{"compound": "NaCs2C6N9", "space_group": "P6_3/m", "method": "r2SCAN", "C-site field-gradient asymmetry parameter": 0.15}
{"compound": "Rb4BaMn3F12", "space_group": "Im-3m", "method": "r2SCAN+U", "Mn-site field-gradient asymmetry parameter": 0.00, "absolute value of eQV_zz/h at the manganese nucleus [MHz]": 47.9, "highest Mn NQR frequency [MHz]": 14.4}